{"formula": "ordered Hf₀.₅Zr₀.₅O₂", "sg": "Pc", "case": "complex of a hydrogen interstitial defect and a substitutional silicon impurity at the hafnium site (Hᵢ–Si(Hf)), polar orthorhombic phase, Hf and Zr in alternate (001) planes, charge -1, C1 symmetry, atom: the defect's H, with 1 Si as neighbours", "xc": "r2SCAN", "highest single-atom vibrational wavenumber with all other atoms frozen [cm^-1]": 2682, "second-highest vibrational wavenumber from the single-atom partial Hessian (all other atoms frozen) [cm^-1]": 937, "lowest principal Einstein frequency of the atom with the rest of the lattice held fixed [cm^-1]": 890}
{"formula": "amorphous SiO2 with 4.1 OH per nm², carrying the product of Ru(chd)(CO)3 → Ru(chd)(CO)2* + CO", "case": "reaction Ru(chd)(CO)2* + H2 → RuH(CO)2(chd·H)*, 1.45 nm² cell, gas at 10 Pa", "xc": "transition-state theory on rev-vdW-DF2//r2SCAN+rVV10", "remark": "not checked against measurements; one patch of a glass that a learned potential made; the precursor's own reaction is doubtful; the slab has a lower form; with estimated vibrations", "decadic logarithm of the rate coefficient in s⁻¹ for reaction out of the adsorbed state at 250 °C": -3.9}